Calculated properties

formula	space group	system	theory	result
CoMnO3	R-3	(10-14) face	r2SCAN	surface energy γ 1.30 J m⁻²
Lu4Co4Tl3Ga	Pmm2	-	PBEsol	shear modulus μ 37 GPa; tensile modulus 98 GPa